Compound; Space group; System; experimental value; Functional; Remark; Computed Eg [eV]
BaCdIn; C2/m; -; -; DFT (PBEsol); -; 0.00
PbCdSeTe; P-4m2; on the lattice of HgCdSeTe; -; DFT (r2SCAN); doubtful; 0.61
tetragonal Al5InAg; No. 123; -; -; hybrid DFT (HSE06); -; 0.00
Hf2IrPtCu2Al2; P-4m2; -; -; LAK; -; 0.00
trigonal V3Se2Te4; No. 156; at the lattice parameters of Mo3Se2Te4; -; r2SCAN+D3(BJ); -; 0.00
orthorhombic ZnPb3SSe3; No. 38; at p = 0.5 GPa; -; M11; -; 5.17
cubic Pd6Mg2B; No. 225; -; -; hybrid DFT (HSE06); -; 0.00
orthorhombic SnCd2GeP4; No. 42; -; -; hybrid DFT (HSE06); -; 0.74
CsYCdCl6; P312; on the lattice of CsScCdCl6; -; hybrid DFT (HSE06); -; 5.74
monoclinic AuPS2; No. 6; -; -; PBEsol+D3(BJ); -; 0.50
tetragonal Mn2NpSi2; No. 123; -; -; DFT (PBEsol); -; 0.00
rhombohedral TlOsBr6; No. 166; under uniaxial strain of +1.5% in the [11-20] direction, other dimensions fixed; -; hybrid DFT (HSE06); -; 1.45
monoclinic Zn3Pb3S2Se4; No. 8; -; -; DFT (r2SCAN); -; 1.24
Ni8B3C; P422; -; -; hybrid DFT (HSE06); -; 0.00
tetragonal Nb2NiO6; No. 136; -; Nb2NiO6 (columbite-type orthorhombic, Pbcn): band gap = 2.2 eV; HSE12; -; 4.05
triclinic AlCuS2; No. 1; -; AlCuS2 (chalcopyrite): band gap = 3.5 eV (approximate); rSCAN; -; 1.22